Task: estimate the r2SCAN with hybrid band edges result for amorphous Tm0.9Hf0.1O1.55 on 4H-SiC (remark: a learned potential made the glass; this method failed a lab check: barrier for electrons; 4f levels left out).
Answer: electron barrier 0.184 eV

Task: estimate the r2SCAN with HSE06 band edges result for Ni2Ge on CdSe(10-10) (remark: this method failed a lab check: a barrier's change between two contacts on one III–V crystal; this method failed a lab check: a barrier's change between two nitrides or other such compounds on Si or Ge).
Answer: electron barrier 0.24 eV and hole barrier 1.17 eV

Task: estimate the r2SCAN with HSE06 band edges result for InNi on amorphous HfO2 (remark: a learned potential made the glass; doubtful).
Answer: hole barrier 3.819 eV

Q: What does DFT-r2SCAN give for HfGe on 4H-SiC(000-1)?
A: The interface energy is 1.78 J/m².